Computed values

At the HISS level, the point defect Cu_{Mg} in Rh₇Mg₄As₆ [No. 229] (1 in every 8 substituted) shows a near-Fermi-level density of states (DOS, window half-width ≈ 0.4 eV) of 0.237 states/eV per atom.
At the PBEsol level, Sn₃Sb₂Se₆ [No. 162] (remark: doubtful) shows a near-Fermi-level density of states (DOS, window half-width ≈ 0.4 eV) of 0.174 states/eV per atom.
At the PET-OMAD-S (machine-learned potential) level, LaIrZn [Pnma] (remark: without LO-TO splitting) shows a highest optical phonon frequency at Γ of 173 1/cm.
According to BEEF-vdW, the point defect P_{B} in Pt₆Sr₂BSb [No. 166] (1 in every 4 substituted) has a near-Fermi-level density of states (DOS, window half-width ≈ 0.4 eV) of 0.432 states/eV per atom.
At the GAM level, the point defect V_{Zn}⁰ in Zn₂Pd₈P [No. 123] (pure-element reservoirs, 44-atom supercell) (remark: doubtful: it includes the strain energy of another functional's geometry) shows an E_form of 2.6 eV.
According to r2SCAN, the (100) surface of TaNb2C3 [P4/nmm] (4.7 Å film) has a surface energy γ of 3.5 J m⁻².
At the HSE06 level, the (101) SnCo₈ surface [No. 139] (9.7 Å thick) shows a theoretical band-gap energy of 0.0 eV.
At the LDA level, the (101̄0) AlPt₂Ba₂ surface [No. 166] (7.5 Å thick) shows a vacuum work function of 3.1 eV.
At the r²SCAN+rVV10 level, the point defect V_{In}⁰ (site 2 of 3) in Ga₂In₃Sc₃N₈ [No. 8] (48 atoms per supercell) (remark: doubtful: the moment doesn't fit the electron count, so bands are partly filled on this k-mesh) shows a net spin magnetic moment per cell of 2.384 μ_B and a largest local spin magnetic moment μ_spin of 0.469 μ_B.
According to WC, the point defect Pd_{Zn}⁰ (13-fold site) in Zn₄PdHf [No. 123] (pure-element reservoirs, 24-atom supercell) (remark: doubtful: it includes the strain energy of another functional's geometry) has an E_form of -1.0 eV.
At the rVV10 level, GeBi₂S₂Te₂ [No. 160] shows a directional harmonic mean hole mass ⟨1/m_h*⟩⁻¹ of 1.174 m0.
At the HSE06 level, the point defect V_{O}⁰ (site 2 of 2) in GaPtMg₂O₆ [No. 146] (pure-element reservoirs, 40-atom supercell) (remark: doubtful: it includes the strain energy of another functional's geometry) shows an E_form of 0.6 eV.
According to MACE-MPA-0+D3(BJ) (machine-learned potential), the point defect As_{S} in Sn₂ZrS₆ [No. 162] (1 in every 18 substituted) has an energy of substitution of 1.8 eV.
At the r2SCAN level, PdCoZr₄ [No. 124] shows a V/N of 19 Å³ per atom.
At the TM level, the point defect Rh_{Zn} in zinc blende ZnS [No. 216] (doped with 12.5% rhodium) (remark: doubtful) shows a theoretical largest eigenvalue gap in the neighborhood of the Fermi level of 0.407 eV. As measured, undoped ZnS (zincblende, F-43m) has a band gap of 3.54 eV (300 K, direct).
At the r2SCAN level, Zn₅Pd₄Rh [No. 123] shows a near-Fermi-level density of states (DOS, window half-width ≈ 0.4 eV) of 0.261 states/eV per atom.